Simulation summary

With DFT (r2SCAN), we obtain for rhombohedral nickel platinum chloride NiPtCl6 (#148) a calculated band gap of 1.06 eV.
Calculations on monoclinic cesium potassium lead oxide CsKPb2O3 (#5) with DFT (PBEsol) yield a calculated band gap of 1.67 eV.
In the lab, unstrained LaAlO3 (perovskite, R-3c) shows a band gap of 5.6 eV. Calculations on rhombohedral LaAlO3 (R-3c) (+2.25% shear strain between [1-100] and [11-20]) with GW (G0W0 from HSE06) yield a calculated band gap of 5.39 eV.
Calculations on cubic GeNi2O4 (#227) (at 16 GPa) with PBEsol+DMFT yield a calculated band gap of 4.38 eV.